{"compound": "SiO₂ with an amorphous structure", "system": "reaction Si-O + CH3OH → Si-OCH3 + H-O of one molecule with one Si-O bond, reaction product at one 1.63 Å bond chosen for a low-energy saddle point, where the attacked Si had 4 O neighbours and the leaving O had 2 Si, its other bond lying at 125° to this one", "method": "r2SCAN+rVV10", "remark": "a learned potential made the glass", "distance from the attacked Si to the leaving O [Å]": 3.46, "distance from the attacked Si to the molecule's O [Å]": 1.63, "distance from the molecule's O to the transferred H [Å]": 1.68, "distance from the leaving O to the transferred H [Å]": 0.98}
{"compound": "porous carbon-doped oxide (SiCOH) with a methyl-to-silicon ratio of 2:3 (Si₂₇C₁₈O₄₅H₅₄ supercell)", "system": "reaction Si-O + HCl → Si-Cl + H-O of one molecule with one Si-O bond, product structure for one 1.62 Å bond taken as typical, between an attacked Si with 3 O and 1 C nearest neighbours and a leaving O with 2 Si at 150° to the bond", "method": "r2SCAN+rVV10", "remark": "the glass is a bond-switching model", "distance from the attacked Si to the leaving O [Å]": 3.27, "distance from the attacked Si to the molecule's Cl [Å]": 2.05, "distance from the molecule's Cl to the transferred H [Å]": 3.02, "distance from the leaving O to the transferred H [Å]": 0.97}